Relaxed structures from a DFT study of the reaction H* + H* → H2(g) (recombinative desorption) at two bonded surface atoms (Al-H and As-H) on otherwise clean AlAs(110)

They can include metastable forms, forms that only their symmetry keeps from distorting, and reference structures, such as a clean host or a free molecule. Many lattices were held, and may come from another functional. Learned potentials proposed many of the starting structures, and made any amorphous part.

A slab (30 Al, 30 As and 14 H atoms), relaxed in r2SCAN+rVV10 with the first 24 atoms held:
74
Lattice="12.0183 0 0 0 11.331 0 0 0 22.5" pbc="T T F"
H 0 0.912 6
H 4.006 0.912 6
H 8.012 0.912 6
H 2.003 3.366 6.041
H 6.009 3.366 6.041
H 10.015 3.366 6.041
H 0 6.578 6
H 4.006 6.578 6
H 8.012 6.578 6
H 2.003 9.031 6.041
H 6.009 9.031 6.041
H 10.015 9.031 6.041
Al 0 0 7.29
Al 4.006 0 7.29
Al 8.012 0 7.29
As 2.003 4.249 7.29
As 6.009 4.249 7.29
As 10.015 4.249 7.29
Al 0 5.665 7.29
Al 4.006 5.665 7.29
Al 8.012 5.665 7.29
As 2.003 9.915 7.29
As 6.009 9.915 7.29
As 10.015 9.915 7.29
As 4.009 1.344 9.318
As 8.01 1.349 9.312
As 12.017 1.344 9.318
Al 2.004 2.752 9.25
Al 6.009 2.763 9.266
Al 10.013 2.759 9.265
As 0 7.018 9.309
As 4.008 7.004 9.323
As 8.011 7.008 9.319
Al 2.011 8.424 9.266
Al 6.006 8.423 9.263
Al 10.01 8.425 9.261
As 2.007 4.176 11.257
As 6.01 4.155 11.293
As 10.012 4.156 11.297
Al 4.023 5.593 11.316
Al 8.006 5.587 11.298
Al 12.009 5.585 11.272
As 2.005 9.814 11.302
As 6.016 9.816 11.293
As 10.004 9.824 11.287
Al 4.012 11.239 11.285
Al 12.016 11.236 11.283
Al 8.007 11.258 11.285
Al 2.019 2.723 13.237
As 4.031 1.349 13.293
As 7.999 1.37 13.283
As 12.014 1.351 13.289
As 4.012 6.977 13.32
As 8.003 7.008 13.312
As 12.014 7.056 13.255
Al 6.006 2.826 13.389
Al 10.01 2.776 13.365
Al 2.049 8.437 13.381
Al 5.984 8.435 13.364
Al 9.991 8.453 13.358
Al 11.85 5.256 14.821
Al 0.004 10.816 14.821
Al 4.009 10.82 14.838
Al 8.003 10.844 14.824
Al 7.972 5.154 14.878
As 2.04 4.286 15.16
Al 4.196 5.629 15.384
As 6.007 3.983 15.527
As 9.984 3.974 15.531
As 2.002 9.665 15.514
As 6.015 9.664 15.5
As 10.008 9.675 15.49
H 1.848 3.334 16.317
H 4.032 6.52 16.684

A slab (30 Al, 30 As and 14 H atoms), relaxed in r2SCAN+rVV10 with the first 24 atoms held:
74
Lattice="12.0183 0 0 0 11.331 0 0 0 22.5" pbc="T T F"
H 0 0.912 6
H 4.006 0.912 6
H 8.012 0.912 6
H 2.003 3.366 6.041
H 6.009 3.366 6.041
H 10.015 3.366 6.041
H 0 6.578 6
H 4.006 6.578 6
H 8.012 6.578 6
H 2.003 9.031 6.041
H 6.009 9.031 6.041
H 10.015 9.031 6.041
Al 0 0 7.29
Al 4.006 0 7.29
Al 8.012 0 7.29
As 2.003 4.249 7.29
As 6.009 4.249 7.29
As 10.015 4.249 7.29
Al 0 5.665 7.29
Al 4.006 5.665 7.29
Al 8.012 5.665 7.29
As 2.003 9.915 7.29
As 6.009 9.915 7.29
As 10.015 9.915 7.29
As 0.002 1.344 9.318
As 4.006 1.345 9.316
As 8.015 1.351 9.311
Al 2.005 2.758 9.259
Al 6.01 2.761 9.265
Al 10.018 2.761 9.265
As 4.005 7.004 9.321
As 8.01 7.009 9.317
As 12.017 7.013 9.316
Al 2.007 8.423 9.266
Al 6.005 8.422 9.261
Al 10.01 8.423 9.262
As 2.006 4.166 11.28
As 6.013 4.157 11.29
As 10.015 4.154 11.298
Al 4.021 5.586 11.306
Al 8.012 5.586 11.293
Al 12.015 5.585 11.285
As 2.002 9.812 11.301
As 6.015 9.831 11.278
As 10.003 9.817 11.291
Al 4.004 11.246 11.286
Al 12.012 11.232 11.28
Al 8.01 11.26 11.282
As 11.996 1.338 13.285
As 4.009 1.356 13.291
As 7.983 1.365 13.284
Al 1.984 2.733 13.292
As 0.005 7.036 13.284
As 4.043 7.016 13.284
As 8.011 7.013 13.303
Al 6.013 8.466 13.348
Al 5.989 2.821 13.379
Al 9.994 2.766 13.362
Al 2.045 8.442 13.385
Al 10.007 8.446 13.367
H 2.56 5.219 14.424
Al 11.873 5.193 14.825
Al 0 10.815 14.831
Al 4.006 10.829 14.838
Al 8.007 10.843 14.83
Al 7.972 5.155 14.86
As 1.97 4.112 15.365
Al 4.272 5.69 15.353
As 5.996 3.989 15.523
As 9.961 3.961 15.52
As 2.004 9.667 15.518
As 6.013 9.666 15.498
As 10.008 9.669 15.499
H 3.911 6.523 16.644

A slab (30 Al, 30 As and 14 H atoms), relaxed in r2SCAN+rVV10 with the first 24 atoms held:
74
Lattice="12.0183 0 0 0 11.331 0 0 0 22.5" pbc="T T F"
H 0 0.912 6
H 4.006 0.912 6
H 8.012 0.912 6
H 2.003 3.366 6.041
H 6.009 3.366 6.041
H 10.015 3.366 6.041
H 0 6.578 6
H 4.006 6.578 6
H 8.012 6.578 6
H 2.003 9.031 6.041
H 6.009 9.031 6.041
H 10.015 9.031 6.041
Al 0 0 7.29
Al 4.006 0 7.29
Al 8.012 0 7.29
As 2.003 4.249 7.29
As 6.009 4.249 7.29
As 10.015 4.249 7.29
Al 0 5.665 7.29
Al 4.006 5.665 7.29
Al 8.012 5.665 7.29
As 2.003 9.915 7.29
As 6.009 9.915 7.29
As 10.015 9.915 7.29
As 0 1.346 9.315
As 4.006 1.347 9.314
As 8.012 1.346 9.315
Al 2.003 2.76 9.265
Al 6.009 2.761 9.266
Al 10.015 2.76 9.265
As 0 7.011 9.316
As 4.006 7.01 9.315
As 8.012 7.011 9.315
Al 2.004 8.424 9.264
Al 6.008 8.424 9.264
Al 10.015 8.424 9.264
As 2.002 4.153 11.297
As 6.009 4.154 11.296
As 10.015 4.152 11.297
Al 0 5.582 11.286
Al 4.005 5.582 11.285
Al 8.012 5.582 11.285
As 2.002 9.821 11.293
As 6.008 9.824 11.29
As 10.015 9.819 11.294
Al 8.014 11.249 11.285
Al 12.016 11.249 11.286
Al 4.004 11.251 11.284
As 0.003 1.359 13.287
As 4.006 1.363 13.286
As 8.01 1.355 13.289
As 0 7.024 13.287
As 4.005 7.021 13.278
As 8.01 7.024 13.286
Al 2.004 2.786 13.376
Al 6.011 2.785 13.374
Al 10.016 2.777 13.373
Al 2.005 8.446 13.366
Al 6.005 8.446 13.359
Al 10.015 8.444 13.368
Al 0.001 5.174 14.838
Al 8.012 5.173 14.836
Al 4.002 10.842 14.832
Al 8.013 10.834 14.836
Al 12.017 10.84 14.834
Al 4.01 5.221 14.891
As 2.005 4.012 15.505
As 6.011 4.008 15.501
As 10.016 4.006 15.503
As 2.001 9.672 15.501
As 6.004 9.669 15.495
As 10.016 9.668 15.503
H 4.275 6.894 16.667
H 3.712 6.462 16.925
